Simulation summary

Task: estimate the DFT (PBEsol) result for Hf2FeIr3 (Cmmm) ([001] axis strained uniaxially by +1.5%).
Answer: longest distance from Ir to its first shell of neighbours 2.938 Å and mean transverse strain -0.698 %

Task: estimate the DFT (PBEsol) result for AgIn4 (I4_1/a).
Answer: volume 24 Å³/atom

Task: estimate the CAM-B3LYP result for LiIn3P2Te2 (P-4m2).
Answer: theoretical band gap 4.2 eV

Q: What does HSEsol give for C4H6Cl10Si4 (P-1)?
A: The theoretical band gap is 6.3 eV.

Task: estimate the optB88-vdW result for La2Pt3Hg3 (Amm2).
Answer: density of states within about 0.2 eV of the Fermi level 0.508 states/eV per atom

Task: estimate the LAK result for ordered HfGe0.75Sn0.25 (Cmm2).
Answer: density of states within about 0.2 eV of the Fermi level 0.505 states/eV per atom

Q: What does DFT (PBEsol) give for In6N3PAs2 (P3m1) (P3m1 chemical order, 33% hetero-pairs)?
A: The volume is 21 Å³/atom.

Task: estimate the HSEsol result for Co3NiAl2 (Cm).
Answer: theoretical band gap 0.0 eV

Q: What does DFT (LDA) give for SrAlO3 (Pm-3m) (in the SrFeO3 lattice)?
A: The theoretical band gap is 0.0 eV.

Q: What does DFT (r2SCAN) give for Ti7Mo6 (R-3m) (in the Ti7Cr6 lattice)?
A: The density of states within about 0.4 eV of the Fermi level is 0.703 states/eV per atom.

Q: What does DFT (PBEsol) give for PMCA silver zinc tin sulfide (P-42m) (P-42m chemical order, 67% hetero-pairs)?
A: The energy relative to the P-42c order is 8.885 meV/atom.

Task: estimate the hybrid DFT (HSE06) result for Rb2PbSn2Se4 (C2/m).
Answer: volume 33 Å³/atom

Q: What does DFT (LDA) give for UNi2Al3 (P6/mmm) (remark: not the ground state)?
A: The volume is 15 Å³/atom.

Task: estimate the optB88-vdW result for SrPdIn3Ga (Cm) (-0.5% uniaxial strain along [010]).
Answer: density of states within about 0.4 eV of the Fermi level 0.402 states/eV per atom

Q: What does DFT (LDA) give for BeO (P42/mnm) (+1% biaxial strain in the (100) plane)?
A: The hole mass (harmonic mean over directions) is 1.216 m_e.

Q: What does DFT (PBEsol) give for La3Rh2CdGa2 (Amm2)?
A: The theoretical band gap is 0.0 eV.

Q: What does vdW-DF give for NbVBr6 (Fm-3m) (at p = 2 GPa)?
A: The net magnetic moment is 0.2 μB/atom.

Task: estimate the hybrid DFT (HSE06) result for La3RuSn (Pm-3m) (at p = 4 GPa).
Answer: volume 30 Å³/atom

Task: estimate the SCAN result for CoB (cobalt monoboride) (P-6m2).
Answer: density of states within about 0.2 eV of the Fermi level 0.397 states/eV per atom and mean Fermi velocity 2.270 10⁵ m/s

Task: estimate the MACE-MPA-0 (machine-learned potential) result for La2NiIn4Ge2 (I4/mmm).
Answer: volume 24 Å³/atom

Task: estimate the SevenNet-l3i5 (machine-learned potential) result for Pb2STe (R-3m).
Answer: bulk modulus 42 GPa

Q: What does evGW0@PBEsol give for Cs3K2AgSb2 (R-3m) ((10-10) plane strained biaxially by -2.4%)?
A: The theoretical smallest direct gap is 2.333 eV.

Q: What does MEAM (force field) give for PtCu3 (Pmm2) (-3% uniaxial strain along [010]) (remark: doubtful: it relaxed to a cell whose proportions differ from the given one's by over 8%)?
A: The volume is 13 Å³/atom.

Q: What does DFT (r2SCAN) give for LiO3 (lithium ozonide) (Imm2) (sheared by +3.6% between the [010] and [100] axes)?
A: The mean distance to the nearest neighbour is 1.529 Å, the shortest distance from Li to its first shell of neighbours is 2.063 Å and the longest distance from Li to its first shell of neighbours is 2.221 Å.